r2SCAN+rVV10 run on amorphous Ta2O5 with 4.7 OH per nm², surface O atom (bonded to 2 Ta, and to Al of the adsorbate; 1.9 Å below the adsorbate-free surface's top heavy atom) beside the adsorbed product of the step O-H* + AlMe2Cl → O-AlMeCl* + CH4, coverage 0.79 per nm² (remark: one small patch, and a learned potential made the glass; the surface is metastable, as it has a lower form; the product may have lower forms) finished: shortest bond length O-Ta = 2.00 Å, longest bond length O-Ta = 2.02 Å, bond length O-Al (to the adsorbate) = 1.90 Å